Q: What does DFT-LDA give for perovskite-phase SrTiO3 with Bi occupying 1 of the Sr sites and Sc occupying 1 of the Ti sites in 8 formula units (one quasi-random cell, stress-free, space group R3, pseudocubic axes a ≤ b ≤ c, single domain at 0 K and fixed strain) (remark: the same calculation in r2SCAN+rVV10 missed its lab check; the cell is polar, so this may be a frozen ferroelectric's response; omits the quantum motion that keeps real SrTiO3 non-polar)?
A: The minimum principal static relative permittivity is 52.3, the intermediate principal component of the diagonalized static dielectric tensor is 79.6 and the largest eigenvalue of the static dielectric tensor is 79.6.

Task: estimate the GGA-PBEsol result for a (111) superlattice of perovskite CaTiO3 and CaZrO3 (3 and 1 cation planes in turn, stress-free, space group P21/c, pseudocubic axes a ≤ b ≤ c, single domain at 0 K and fixed strain) (remark: the same calculation in r2SCAN+rVV10 missed its lab check; r2SCAN+rVV10 overestimates undoped CaTiO3's permittivity).
Answer: minimum principal static relative permittivity 133, intermediate principal component of the diagonalized static dielectric tensor 177 and largest eigenvalue of the static dielectric tensor 191

Q: What does r2SCAN+rVV10 with PBEsol's Born charges and ε∞ give for Ca-substituted Ruddlesden-Popper Sr5Ti4O13 (4 Ca on Sr sites per 2 f.u.) (lowest-energy configuration located, stress-free, space-group symmetry C2221, ideal Ruddlesden-Popper axes with a ≤ b, clamped single domain at 0 K) (remark: this method missed its lab check; functionals disagree over twofold along one direction)?
A: The minimum principal static relative permittivity is 49.8, the intermediate principal component of the diagonalized static dielectric tensor is 249 and the largest eigenvalue of the static dielectric tensor is 295.

Q: What does r2SCAN+rVV10 with PBEsol's Born charges and ε∞ give for a rutile TiO2 supercell (16 formula units) with 1 Gd substituting for Ti and 1 F for O (stress-free monoclinic cell (Cm), most stable ordering examined, axes of the rutile prototype with a ≤ b, constant-strain values for one domain at 0 K) (remark: this method missed its lab check; the rutile cell can't hold a distortion that may lower it; the cell is polar, so this may be a frozen ferroelectric's response; undoped rutile TiO2 comes out much too soft)?
A: The minimum principal static relative permittivity is 53.2, the intermediate principal component of the diagonalized static dielectric tensor is 172 and the largest eigenvalue of the static dielectric tensor is 216.